Computed values

Calculations on triclinic MoSe$_{8}$Ti$_{5}$ [P1, No. 1] (distant pair) with HSEsol (remark: doubtful: it includes the strain energy of another functional's geometry) yield an E$_{int}$ of the pair (< 0 for attraction) of -0.100 eV. Calculations on bismuth at the ruthenium position in pyrite-type ruthenia (substitution level 1/8) with HSE06 yield a density of states within about 0.4 eV of the Fermi energy of 0.301 states/eV per atom. Calculations on a neutral vacant gallium site (site 2 of 3) in orthorhombic ordered In$_{0.25}$Ga$_{0.75}$As$_{0.25}$Sb$_{0.75}$ [Pmm2, No. 25] (pure-element reservoirs, 32-atom supercell) with HSE06 (remark: doubtful: it includes the strain energy of another functional's geometry) yield a formation energy E$_{f}$ of 2.82 eV. Calculations on cobalt at the titanium position in Ruddlesden-Popper distrontium titanate (substitution level 1/5) with MS0 (remark: doubtful: it includes the strain energy of another functional's geometry) yield a substitution energy of 6.88 eV. With HISS, we obtain for tetragonal Al$_{2}$Hf$_{3}$(100) [P4$_{2}$/mnm, No. 136] (15.0-Å-thick slab) a calculated bandgap energy of 0.00 eV. Calculations on orthorhombic iridium(IV) fluoride(010) [Fdd2, No. 43] (14.3-Å-thick slab) with HSE06 yield an electron affinity of 6.72 eV. Calculations on indium at the tungsten position in hexagonal Rh$_{3}$W [P6$_{3}$/mmc, No. 194] (substitution level 1/6) with r²SCAN yield an a of 5.472 angstrom, a lattice parameter c of 4.379 angstrom, an average of the 12 shortest interatomic distances from the doping site of 2.768 angstrom and a change in cell volume per atom of 1.092 %. Calculations on a (001) slab of GeNi$_{3}$Si$_{2}$ (~8 Å slab cut parallel to {101} of the tetragonal parent structure, with Co occupying the outermost Ni sites) with r²SCAN (remark: doubtful) yield an E$_{vac}$ − E$_{F}$ of 4.38 eV. Calculations on orthorhombic Al$_{4}$AuPdY$_{2}$(010) [Amm2, No. 38] (8.7-Å-thick slab) with WC yield a density of states within about 0.2 eV of the Fermi energy of 0.542 states/eV per atom. Calculations on a neutral Yb vacancy in Yb4As3 [I-43d] (28-atom cell) with r²SCAN yield an average nearest-neighbor outward relaxation at the defect site of -0.042 angstrom and a largest displacement of a host atom of 0.400 angstrom. Calculations on N substituting for C in LaCo3CuC [P6/mmm] (1 in 6) with HSEsol yield a density of states within about 0.4 eV of the Fermi energy of 0.346 states/eV per atom. Calculations on Ba2HfO4 [I4/mmm] with MACE-MPA-0 (machine-learned potential) yield an average volume per atom of 17.2 Å³/atom. Calculations on a neutral vacant scandium site in hexagonal B$_{8}$ScV$_{3}$ [P6/mmm, No. 191] (pure-element reservoirs, 48-atom supercell) with PBEsol yield a formation energy E$_{f}$ of 4.73 eV. Calculations on cadmium at the copper position in 3R delafossite CuO$_{2}$Y (substitution level 1/7) with r²SCAN yield an a of 3.513 angstrom, a lattice parameter c of 17.38 angstrom, an average of the 2 shortest interatomic distances from the doping site of 2.196 angstrom and a change in cell volume per atom of 1.130 %. With HSE06, we obtain for a neutral Te-on-Mo antisite (site 2 of 3) in Mo6MnTe6 [C2/m] (26-atom cell, from the pure elements) (remark: not the ground state; doubtful: it includes the strain energy of another functional's geometry) a formation energy E$_{f}$ of 2.86 eV. Calculations on monoclinic ordered Ta$_{0.5}$Nb$_{0.5}$As$_{2}$ [P2/m, No. 10] with PET-OMat-S (machine-learned potential) yield an average volume per atom of 18.5 Å³/atom.